Simulation summary

MoCp2Cl2 adsorbed on Mo(110) precovered with 5.7 CH3 per nm², 1.75 nm² cell | optB88-vdW//rev-vdW-DF2 (remark: the same calculation in rev-vdW-DF2 missed its lab check on clean surfaces; an adsorbed state may be short-lived) | adsorption energy (negative values indicate binding): -1.19 eV
HI adsorbed on Ru(0001) precovered with 2.9 PF3 per nm², 1.02 nm² cell | RPBE//rev-vdW-DF2 (remark: the same calculation in rev-vdW-DF2 missed its lab check on clean surfaces) | adsorption energy (negative values indicate binding): -0.18 eV